Calculated properties

r2SCAN meta-GGA gives hexagonal Mn3Ir4Ga [P-6m2] a V/N of 14 A^3/atom.

r2SCAN meta-GGA gives W3SiN6 [P31m] a V/N of 11 A^3/atom.